Crystal; Symmetry; Case; Method; Remark; Result
tungsten hemicarbide; P-31m; interstitial O (O_i) diffusion; r2SCAN+rVV10 on rescaled r2SCAN geometries; not checked against measurements; "diffusion barrier in the (001) plane without zero-point correction 1.04 eV; energy barrier to diffusion parallel to the (001) plane with zero-point vibrational energy from r2SCAN 1.00 eV"
titanium trialuminide; I4/mmm; interstitial He (He_i) diffusion; r2SCAN+rVV10 on rescaled r2SCAN geometries; not checked against measurements; "diffusion barrier in the (001) plane without zero-point correction 0.74 eV; energy barrier to diffusion parallel to the (001) plane with zero-point vibrational energy from r2SCAN 0.69 eV"
titanium diboride; P6/mmm; interstitial F (F_i) diffusion; r2SCAN+rVV10 on rescaled r2SCAN geometries; not checked against measurements; "diffusion barrier in the (001) plane without zero-point correction 1.22 eV; energy barrier to diffusion parallel to the (001) plane with zero-point vibrational energy from r2SCAN 1.19 eV"
Ni2Al3; P-3m1; interstitial N (N_i) diffusion; PBEsol on rescaled r2SCAN geometries; "not checked against measurements; the lowest interstitial has a host atom off its site, which may take a high barrier to reach; in the undisturbed crystal it would dissolve less, bind to vacancies more strongly and perhaps move faster; the barrier within one plane is at rougher settings; one hop wasn't confirmed by a DFT saddle, so a barrier may be higher; reaching this path from the most stable site may cost more"; "diffusion barrier in the (001) plane without zero-point correction 0.62 eV; energy barrier to diffusion parallel to the (001) plane with zero-point vibrational energy from r2SCAN 0.60 eV"
tungsten silicide; I4/mmm; interstitial Cl (Cl_i) diffusion; r²SCAN; not checked against measurements; "diffusion barrier in the (001) plane without zero-point correction 1.55 eV; (001) in-plane migration barrier with zero-point correction 1.53 eV"
titanium; P63/mmc; interstitial Cl (Cl_i) diffusion; RPBE on rescaled r2SCAN geometries; not checked against measurements; "diffusion barrier in the (001) plane without zero-point correction 1.15 eV; energy barrier to diffusion parallel to the (001) plane with zero-point vibrational energy from r2SCAN 1.13 eV"
Ta2AlC; P63/mmc; interstitial B (B_i) diffusion, host C pushed off its site and replaced by B in the relaxed initial state; RPBE on rescaled r2SCAN geometries; "not checked against measurements; the lowest interstitial has a host atom off its site, which may take a high barrier to reach; in the undisturbed crystal it would dissolve less, bind to vacancies more strongly and perhaps move faster; reaching this path from the most stable site may cost more"; "diffusion barrier in the (001) plane without zero-point correction 1.29 eV; energy barrier to diffusion parallel to the (001) plane with zero-point vibrational energy from r2SCAN 1.24 eV"
vanadium aluminium carbide; P63/mmc; interstitial Cl (Cl_i) diffusion; r2SCAN+rVV10 on rescaled r2SCAN geometries; not checked against measurements; "diffusion barrier in the (001) plane without zero-point correction 1.89 eV; energy barrier to diffusion parallel to the (001) plane with zero-point vibrational energy from r2SCAN 1.87 eV"